DFT results

Compound	Symmetry	Case	Method	Remark	Result
hexagonal Re	No. 194	vacancy-mediated migration of Pd, on Re's site, paired with a vacancy of Re	RPBE on r²SCAN geometries	the same calculation in r2SCAN missed its lab check on differences between solutes	activation energy of diffusion with equilibrium vacancies 4.73 eV; diffusion activation energy at constant vacancy concentration 1.60 eV
hexagonal NbN	No. 187	vacancy-mediated migration of Mn, on Nb's site, paired with a vacancy of Nb, rich limits set by the pure elements or spontaneous vacancies, ignoring other compounds	RPBE on r²SCAN geometries	the same calculation in r2SCAN missed its lab check; diffusion in real samples may be far faster	activation energy of diffusion with equilibrium vacancies, Nb-rich 5.38 eV; activation energy of diffusion with equilibrium vacancies, N-rich 3.47 eV
cubic RuSi	No. 221	vacancy-mediated migration of Cd, on Si's site, paired with a vacancy of Si, rich limits set by the pure elements or spontaneous vacancies, ignoring other compounds	RPBE on r²SCAN geometries	the same calculation in r2SCAN missed its lab check; may not be converged with the cell's size; diffusion in real samples may be far faster	activation energy of diffusion with equilibrium vacancies, Ru-rich 2.02 eV; activation energy of diffusion with equilibrium vacancies, Si-rich 2.49 eV
tetragonal IrO2	No. 136	vacancy-mediated migration of Ag, on Ir's site, paired with a vacancy of Ir, rich limits set by the pure elements or spontaneous vacancies, ignoring other compounds	RPBE on r²SCAN geometries	the same calculation in r2SCAN missed its lab check; a structure wasn't relaxed in its final electronic state; diffusion in real samples may be far faster	activation energy of diffusion with equilibrium vacancies, Ir-rich 6.13 eV; activation energy of diffusion with equilibrium vacancies, O-rich 4.30 eV
IrSi	Pnma	Cr migration by the vacancy mechanism, on Ir's site, paired with a vacancy of Ir, axes b < a < c, rich limits set by the pure elements or spontaneous vacancies, ignoring other compounds	PBEsol on r²SCAN geometries	the same calculation in r2SCAN missed its lab check; diffusion in real samples may be far faster	activation energy of diffusion with equilibrium vacancies, Ir-rich 4.82 eV; activation energy of diffusion with equilibrium vacancies, Si-rich 3.37 eV
TiSi	Pnma	Au migration by the vacancy mechanism, on Si's site, paired with a vacancy of Si, axes b < c < a, rich limits set by the pure elements or spontaneous vacancies, ignoring other compounds	RPBE on r²SCAN geometries	the same calculation in r2SCAN missed its lab check; diffusion in real samples may be far faster	activation energy of diffusion with equilibrium vacancies, Ti-rich 3.84 eV; activation energy of diffusion with equilibrium vacancies, Si-rich 5.32 eV